Computed values

Crystal, Symmetry, System, Functional, Result
Ge2 Sn1 Te3(010) slab, "Cm, #8", d_slab = 8.5 Å, DFT-PBE, theoretical E_g (direct) 0.537 eV
ordered Hf0.75Zr0.25O2, "I-42m, #121", "neutral interstitial hydrogen atom (H_i), 24-atom cell, chemical potentials of the pure elements", DFT-PBE, E_form 2.88 eV